{"formula": "Al2S2Se", "sg": "#109", "xc": "sX-LDA", "computed minimum direct energy gap [eV]": 3.548}
{"formula": "Zn2TiO4", "sg": "Imma", "xc": "HSE12s+SOC", "computed minimum direct energy gap [eV]": 3.789, "observed": "Zn2TiO4 (cubic inverse spinel, Fd-3m): optical gap = 3.56 eV (direct Tauc plot, phase assigned within multiphase powder, diffuse reflectance Tauc plot)"}
{"formula": "KNaZn2As2", "sg": "#164", "case": "on the lattice of KNaZn2P2", "xc": "MN15-L", "computed minimum direct energy gap [eV]": 1.087}
{"formula": "Al2BAs3", "sg": "P3m1", "case": "at 4.5 GPa", "xc": "MN12-SX", "computed minimum direct energy gap [eV]": 1.406}
{"formula": "RbKAuSb", "sg": "#11", "case": "on the lattice of RbKAuAs", "xc": "GGA-PBEsol", "computed minimum direct energy gap [eV]": 0.899}
{"formula": "GaAl3N3P", "sg": "#8", "xc": "M11-L", "computed minimum direct energy gap [eV]": 0.395}
{"formula": "NaAgSe", "sg": "Cmme", "case": "on the lattice of NaAgS", "xc": "HSE", "computed minimum direct energy gap [eV]": 3.171}
{"formula": "Cu4ZrTe4", "sg": "#121", "case": "on the lattice of Cu4TiTe4", "xc": "BLYP", "computed minimum direct energy gap [eV]": 1.437}
{"formula": "MgCdZnS3", "sg": "P1", "xc": "TASK", "computed minimum direct energy gap [eV]": 3.867}
{"formula": "γ-silicon nitride", "case": "+4.5% uniaxial strain along [111]", "xc": "vdW-DF-C09", "computed minimum direct energy gap [eV]": 2.893, "observed": "unstrained Si3N4 (γ, spinel, Fd-3m): band gap = 5.05 eV (direct)"}
{"formula": "2H-gallium arsenide", "case": "+3% biaxial strain in the (11-20) plane", "xc": "HSE", "computed minimum direct energy gap [eV]": 0.647, "ΔE vs. the undeformed cell [meV atom⁻¹]": 19.86, "average in-plane stress (σ_xx + σ_yy)/2 (tensile > 0) [GPa]": 4.436, "observed": "unstrained GaAs (cubic, F-43m): band gap = 1.42 eV (direct)"}
{"formula": "MgZn2Se2Te", "sg": "#44", "xc": "HSE", "computed minimum direct energy gap [eV]": 2.151}
{"formula": "Zn2SnSiSbAs3", "sg": "#1", "xc": "BEEF-vdW", "remark": "doubtful: the gap is so narrow that the bands may be crossed or inverted", "computed minimum direct energy gap [eV]": 0.086}
{"formula": "Hf2SnSiO8", "sg": "#35", "xc": "r²SCAN", "computed minimum direct energy gap [eV]": 3.660}
{"formula": "Cs2AlBr5", "sg": "P4/mmm", "xc": "DSH", "computed minimum direct energy gap [eV]": 5.737}
{"formula": "Pb2MgSe2Te", "sg": "#71", "xc": "HISS+SOC", "computed minimum direct energy gap [eV]": 1.338}
{"formula": "Cs2HfBr5I", "sg": "#107", "case": "-2% uniaxial strain along [110]", "xc": "r²SCAN", "computed minimum direct energy gap [eV]": 3.120}
{"formula": "AgTaO3", "sg": "C2/m", "case": "+1.6% biaxial strain in the (010) plane", "xc": "HISS", "computed minimum direct energy gap [eV]": 3.926}
{"formula": "CsAuMgTe2", "sg": "#67", "case": "+3% biaxial strain in the (010) plane, other dimensions held", "xc": "HSE", "computed minimum direct energy gap [eV]": 3.306, "ΔE vs. the undeformed cell [meV atom⁻¹]": 6.398, "average in-plane stress (σ_xx + σ_yy)/2 (tensile > 0) [GPa]": 0.857}
{"formula": "zinc aluminate spinel", "case": "-1.5% uniaxial strain along [111]", "xc": "HSE", "computed minimum direct energy gap [eV]": 5.957}
{"formula": "Cd2Hg2ZnS5", "sg": "#119", "xc": "HSE", "computed minimum direct energy gap [eV]": 1.508}
{"formula": "Ag4TiS4", "sg": "#121", "case": "on the lattice of Ag4TiSe4", "xc": "GGA-PBEsol", "computed minimum direct energy gap [eV]": 1.648}
{"formula": "CuAgB2S4", "sg": "#82", "case": "+1.2% biaxial strain in the (100) plane", "xc": "PBEsol+U", "computed minimum direct energy gap [eV]": 2.193}
{"formula": "NaKSeS", "sg": "#156", "xc": "GGA-PBEsol", "computed minimum direct energy gap [eV]": 1.310}